Calculations on RhPdIn₂ intermetallic (space group P4/mmm) (P4/mmm site ordering, fraction of unlike pairs = 67%) with DFT-HSE06 (remark: doubtful: it includes the strain energy of another functional's geometry) yield an E_f of -0.7 eV atom⁻¹. With DFT-r2SCAN, we obtain for CaMg2MnSe4 (space group Fmmm) an E_f of -1.5 eV atom⁻¹. With PET-OMat-S (machine-learned potential), we obtain for Ba2IrRuIn4 (space group Amm2) an E_f of -0.3 eV atom⁻¹. Calculations on the cobalt platinum titanium silicide CoPtTi₂Si₄ (space group Pm) with DFT-r2SCAN yield an E_f of -0.5 eV atom⁻¹. Calculations on the sodium silver telluride NaAgTe (space group Cmme) with DFT-PBEsol yield an E_f of -0.4 eV atom⁻¹. With DFT-PBEsol, we obtain for CoPt2Ni3GeSi5 (space group Pmm2) an E_f of -0.5 eV atom⁻¹. With DFT-HSE06, we obtain for MgZrCd (space group P4/nmm) an E_f of -0.1 eV atom⁻¹. With DFT (LDA), we obtain for MgCd2ZnO4 (space group Pmm2) (remark: doubtful: it includes the strain energy of another functional's geometry) an E_f of -1.5 eV atom⁻¹. Calculations on MgPd₆Ga intermetallic (space group P4/mmm) with AM05 (remark: doubtful: it includes the strain energy of another functional's geometry) yield an E_f of -0.5 eV atom⁻¹. With vdW-DF2, we obtain for the lithium chromium hydride Li₃CrH₆ (space group C2/m) (remark: doubtful: it includes the strain energy of another functional's geometry) an E_f of -0.4 eV atom⁻¹. Calculations on PS₂Y₃ (space group C2/c) with optB88-vdW (remark: doubtful: it includes the strain energy of another functional's geometry) yield an E_f of -2.3 eV atom⁻¹. With r2SCAN-L, we obtain for PSc₄SnTe₂ (space group P2/m) (remark: doubtful: it includes the strain energy of another functional's geometry) an E_f of -1.2 eV atom⁻¹. Calculations on ScCo2Ga2 (space group I4/mmm) with RPA@r2SCAN yield an E_f of -0.3 eV atom⁻¹. With DFT-HSE06, we obtain for AlNaSTe (space group I2₁2₁2₁) (remark: doubtful: it includes the strain energy of another functional's geometry) an E_f of -1.1 eV atom⁻¹. With SevenNet-l3i5 (machine-learned potential), we obtain for CrRu₃Co₂ intermetallic (space group Amm2) an E_f of 0.0 eV atom⁻¹. With DFT (LDA), we obtain for Cd₂SeSn₂Te₃ (space group I4/mmm) (remark: doubtful: it includes the strain energy of another functional's geometry) an E_f of -0.3 eV atom⁻¹.